Simulation summary

crystal	case	method	average distance from each atom to its closest neighbor [Å]	vertical distance between the top and bottom atoms [Å]	lattice parameter a [Å]
CdI2-type HfSe2	isolated sheet, 1L nanosheet	PBE+D3(BJ)	2.675	3.170	3.733